Q: What does rev-vdW-DF2 give for C2H2(ads) → 2 CH(ads) on Ru(0001) with 3.9 preadsorbed O atoms per nm² (simulation cell of 1.02 nm² in the surface plane) (remark: not checked against measurements)?
A: The reaction energy with each species adsorbed separately is 0.04 eV.